First-principles data

r²SCAN run on intermetallic Th3Ni3Bi4 (space group I-43d, #220), temperature: 300 finished: lattice thermal conductivity κL in the c direction at 300 K from the phonon BTE with the r2SCAN functional = 3.70 W/m-K